Computed values

1. Ir₂CoMo [Amm2, #38]: r²SCAN product of resistivity and electron mean free path along the least favourable axis 28.2 ×10⁻¹⁶ Ω m²
2. In₂AgIr₂La₅ [P4/mbm, #127]: r²SCAN Fermi-level DOS including spin-orbit effects 0.54 per eV per atom
3. GaReSi [P4/nmm, #129]: HSE06 calculated band gap 0.71 eV
4. RhMgCa₂O₆ [C2/m, #12]: r²SCAN splitting between the top valence band and the next same-spin band 0.14 eV
5. Cs₂ZrI₆O₁₈ [R-3, #148]: r²SCAN main component V_zz of the EFG tensor at Cs 4.76 ×10²¹ V/m², electric field gradient asymmetry η at the cesium nucleus 0.00, magnitude of the Cs quadrupole coupling constant 0.395 MHz, highest ν_NQR(Cs) 0.085 MHz, main component V_zz of the EFG tensor at Zr 0.34 ×10²¹ V/m², electric field gradient asymmetry η at the zirconium nucleus 0.00
6. Gd₂TeO₆ [P2₁2₁2₁, #19]: r²SCAN ⟨V_Bader⟩(Gd) 14.7 Å3, ⟨V_Bader⟩(Te) 8.5 Å3, ⟨V_Bader⟩(O) 14.2 Å3
7. Ca6Sn2Ge [P-62m]: r²SCAN shifted to the HSE06 gap ordinary refractive index at 589 nm 4.36, n (E ∥ c, λ = 589 nm) 4.09
8. MgNa₃Rb₃I₈ [R-3m, #166]: r²SCAN+rVV10 ⟨V_Bader⟩(Rb) 29.7 Å3, ⟨V_Bader⟩(Na) 10.4 Å3, ⟨V_Bader⟩(Mg) 6.9 Å3, ⟨V_Bader⟩(I) 56.3 Å3
9. NpCsSe₂ [P6₃/mmc, #194], 237Np Mössbauer parameters: r²SCAN+rVV10 Np IS vs. NpAl₂ 25 mm/s
10. Rh₂Nb₂Mg [P4/mbm, #127]: r²SCAN number of electrons outside the atoms per formula unit 0.06
11. Gd6UO12 [R-3]: r²SCAN E_above_hull 0.0 meV atom⁻¹, cohesive energy per atom 7.08 eV atom⁻¹, density ρ 8.17 g/cc, DFT+SOC formation energy -3.744 eV atom⁻¹
12. CuYBaTe₃ [P2₁/m, #11]: r²SCAN+rVV10 energy separation between the two highest valence bands 0.10 eV
13. Y2Mg2Zn15 [R-3m]: r²SCAN real permittivity ε′ at 633 nm -1.5, ε_2 at 633 nm 34
14. KEuP4O12 [P21/c]: r²SCAN elastic tensor component C11 94.2 GPa, elastic tensor component C12 42.4 GPa, elastic tensor component C13 32.9 GPa, elastic tensor component C22 99.5 GPa, elastic tensor component C23 49.6 GPa, elastic tensor component C33 93.6 GPa
15. C₁₅H₁₂ClN₃O₅ [P2₁, #4]: r²SCAN+rVV10 shifted to the HSE06 gap calculated optical absorption onset relative to E_g 0.01 eV, direct absorption edge (α = 10 μm⁻¹) 2.45 eV, direct-transition absorption coefficient α(589 nm) 0.00 per μm, ideal PCE at 0.5 μm absorber thickness (direct transitions only) 14.0 %
16. SnRh₅Ge [P4/mmm, #123]: r²SCAN minimum Rh–Ge interatomic distance 2.48 Å, shortest Rh–Rh distance 2.73 Å, minimum Rh–Sn interatomic distance 2.73 Å